Calculated properties

compound, space group, observed, theory, remark, result
cubic TcZr2Sc, Fm-3m, -, DFT (r2SCAN), -, formation energy -0.08 eV per atom
KP7, P21/m, -, hybrid DFT (HSE06), -, calculated band gap 2.16 eV
Ti2BeSi, Amm2, -, DFT (r2SCAN), -, "highest vibration at Γ, without the longitudinal shift 635 cm⁻¹; lowest optical vibration 226 cm⁻¹; root-mean-square frequency of the vibrations 354 cm⁻¹"
TlNbO4, P2/c, -, DFT (r2SCAN), without LO-TO splitting, highest zone-center phonon 775 cm⁻¹
trigonal ScCl2, P-3m1, -, DFT-PBEsol, -, magnetic moment 0.00 μB per atom
orthorhombic IrRuO4, Cmmm, -, DFT (r2SCAN), -, volume 10.5 Å³ per atom
rhombohedral KIO3, R3, "KIO3 (P1): optical gap 4.02 eV (single crystal, 298 K, optical absorption edge)", hybrid DFT (HSE06), -, calculated band gap 4.13 eV
tetragonal Re2SrP2, I4/mmm, -, "r2SCAN, for the best-conducting or the mean polarisation", -, energy of the lowest plasmon for the best-conducting or the mean polarisation 18.04 eV
monoclinic Hg2I2ClF, Cm, -, rev-vdW-DF2, -, calculated least direct gap 2.03 eV
tetragonal Co2UB2, I4/mmm, -, DFT (r2SCAN), -, largest atomic moment 1.74 μB; magnetisation 0.00 T; size of the spin polarisation at Fermi level 0.0 %; lead of parallel spins over the best other order -78 meV per magnetic atom
monoclinic Sb2As2Se5I2, C2, -, hybrid DFT (HSE06), -, calculated least direct gap 1.60 eV
Li2InSn4, P4/mbm, -, DFT (r2SCAN), -, phonon-limited resistivity at 300 K along the best direction 16.48 μΩ cm; ratio of the highest to the lowest resistivity by direction 1.12; phonon-limited resistivity at 77 K by Ziman's formula in r2SCAN 3.73 μΩ cm; rise of the phonon-limited resistivity with temperature at 300 K in r2SCAN 0.345 % per K; Drude lifetime of the electrons at 300 K in r2SCAN 5.1 fs; plasma energy in r2SCAN 7.38 eV
rhombohedral LuNaO2, R-3m, -, DFT (r2SCAN), -, calculated band gap 4.42 eV
trigonal Cu3CsTe2, P-3m1, -, hybrid DFT (HSE06), -, calculated band gap 2.03 eV
tetragonal IrMg2Lu2, I4/mmm, -, r2SCAN+rVV10, -, volume 22.2 Å³ per atom
Zr2Te4O11Cl2, P-1, -, "r2SCAN, of the electrons alone, at long wavelengths", -, birefringence 0.216; refractive index 2.093